Computed values

crystal, symmetry, theory, result
monoclinic Ba4Ga2O7, #14, HSE06, theoretical direct band gap 5.08 eV; theoretical band-gap energy (incl. SOC) 5.04 eV
monoclinic NiSrTe3Y, #12, HSE06, theoretical direct band gap 0.99 eV
orthorhombic MnO4Se, #62, HSE06, theoretical direct band gap 3.78 eV
tetragonal B2O4Pd, #122, HSE06, theoretical direct band gap 2.99 eV; theoretical band-gap energy (incl. SOC) 2.91 eV
monoclinic BiBr8CsPb2, #10, HSE06, theoretical direct band gap 3.15 eV; theoretical band-gap energy (incl. SOC) 2.07 eV; theoretical minimum direct band gap with spin-orbit coupling 2.32 eV
Sr2Ag2NpS5, C2/m, HSE06, theoretical direct band gap 2.09 eV
Cs2NaLuF6, Fm-3m, HSE06, theoretical direct band gap 9.03 eV; theoretical band-gap energy (incl. SOC) 8.90 eV; theoretical minimum direct band gap with spin-orbit coupling 8.90 eV
trigonal Cl6RuV, #157, HSE06, theoretical direct band gap 1.59 eV
tetragonal Pd4Sb4Zr3, #121, HSE06, theoretical direct band gap 1.36 eV; theoretical band-gap energy (incl. SOC) 0.90 eV; theoretical minimum direct band gap with spin-orbit coupling 1.31 eV
monoclinic ordered Sc2Se2.5S0.5, #12, GW (G0W0@HSE06), theoretical direct band gap 1.26 eV; QP weight at the VBM 0.78; quasiparticle weight at the conduction band minimum 0.77
Na2BiInS4, P2/m, HSE06, theoretical direct band gap 2.71 eV; theoretical band-gap energy (incl. SOC) 1.85 eV; theoretical minimum direct band gap with spin-orbit coupling 2.30 eV
rhombohedral BiCsKLi, #160, HSE06, theoretical direct band gap 0.49 eV; theoretical band-gap energy (incl. SOC) 0.00 eV